| Crystal | Case | Theory | Remark | Result |
|---|---|---|---|---|
| an O vacancy with added 2 H near the interface of SiO2 on Si0.5Ge0.5(001) strained to Si | 0.3 Å into the Si0.5Ge0.5 from interface 1 | TASK | one site in one model; one charge is only metastable; the same calculation in HSE06 missed its lab check | +2/+1 CTL relative to the Si₀.₅Ge₀.₅ VBM -0.27 eV; +2/0 CTL relative to the Si₀.₅Ge₀.₅ VBM -1.66 eV; +1/0 CTL relative to the Si₀.₅Ge₀.₅ VBM -3.05 eV |
| a Si vacancy near the interface of pseudomorphic Si0.5Ge0.5 on Si(001) | 2.0 Å into the Si from interface 1, at a site bonded to 4 Si | HISS | one site in one model; a nearby site is lower; a lower state of another sort isn't counted; the same calculation in HSE06 missed its lab check | 0/-1 CTL relative to the Si₀.₅Ge₀.₅ VBM 0.39 eV; -1/-2 CTL relative to the Si₀.₅Ge₀.₅ VBM 0.63 eV |